Simulation summary

Sr2RhCu3Ga4 (P-4m2) / r²SCAN / compression modulus 74 GPa
monoclinic CaPb₂As₂O₆ (C2/m, no. 12) / r2SCAN shifted to the HSE06 gap / n∞ 2.23 / high-frequency dielectric constant 4.97 / index of refraction n for 589 nm light 2.34 / long-wavelength Δn 0.168 / birefringence (λ = 589 nm) 0.220 / Abbe coefficient 13